Task: estimate the LC-ωPBE-D3(BJ)/SMD//B3LYP-D4 result for the reaction of H2O2 with InCl2(PH2)(H2O) in water to give H2O and InCl2(OPH2)(H2O) (un-ionized molecules at 1 M in pure water, without explicit solvation) (remark: checked against only a few measurements).
Answer: ΔG_rxn at 25 °C -288.5 kJ mol⁻¹

Q: What does ωB97M-V/C-PCM//B3LYP-D4 give for the reaction of HF with SiF(OH)3 in water to give H2O and SiF2(OH)2 (un-ionized molecules at 1 M in pure water, without explicit solvation) (remark: checked against only a few measurements)?
A: The ΔG_rxn at 25 °C is -26.2 kJ mol⁻¹.

Task: estimate the ωB97M-V/SMD//B3LYP-D4 result for the aqueous reaction H3FO6Si4 (SMILES F[Si]12O[SiH]3O[SiH](O[SiH](O3)O1)O2) + H2O → H5FO7Si4 (SMILES O[SiH]1O[SiH]2O[SiH](O1)O[Si](O)(F)O2) (undissociated molecules at 1 mol/L in pure water, no explicit solvent) (remark: checked against only a few measurements).
Answer: ΔG_rxn at 25 °C -59.5 kJ mol⁻¹ and electronic energy difference ΔEel (products minus reactants) -81.6 kJ mol⁻¹

Task: estimate the DLPNO-CCSD(T)/CBS//B3LYP-D4 plus ωB97M-V/SMD solvation result for the reaction of CH3C(O)OOH with SiH(GeH3)(SiH3)2 in water to give CH3COOH and SiH(GeH3)(SiH3)(OSiH3) (un-ionized molecules at 1 M in pure water, without explicit solvation) (remark: checked against only a few measurements).
Answer: ΔG_rxn at 25 °C -488.4 kJ mol⁻¹

Task: estimate the DLPNO-CCSD(T)/CBS//B3LYP-D4 plus ωB97M-V/SMD solvation result for the reaction of H2O2 with GeCl(OH)2(OGeH3) in water to give GeCl(OH)2(OOH) and GeH3(OH) (un-ionized molecules at 1 M in pure water, without explicit solvation) (remark: checked against only a few measurements).
Answer: ΔG_rxn at 25 °C 22.9 kJ mol⁻¹

Task: estimate the DLPNO-CCSD(T)/CBS//B3LYP-D4 plus ωB97M-V/SMD solvation result for the aqueous reaction H2O2 + GeHF2(GeH3) → H2O + GeF2(OH)(GeH3) (undissociated molecules at 1 mol/L in pure water, no explicit solvent) (remark: checked against only a few measurements).
Answer: ΔG_rxn at 25 °C -397.1 kJ mol⁻¹

Task: estimate the LC-ωPBE-D3(BJ)/SMD//B3LYP-D4 result for the aqueous reaction Si(NH2)3(N(CH3)(SiH3)) + HF → SiH3(NHCH3) + SiF(NH2)3 (undissociated molecules at 1 mol/L in pure water, no explicit solvent) (remark: checked against only a few measurements; the continuum hydrates HF too weakly).
Answer: ΔG_rxn at 25 °C -90.4 kJ mol⁻¹

Q: What does ωB97M-V/C-PCM//B3LYP-D4 give for the aqueous reaction H3PO4 + Zn(OH)(OSn(OH)3)(H2O)2 → Zn(OH)(OP(O)(OH)2)(H2O)2 + Sn(OH)4 (un-ionized molecules at 1 M in pure water, without explicit solvation) (remark: checked against only a few measurements)?
A: The ΔG_rxn at 25 °C is -48.3 kJ mol⁻¹.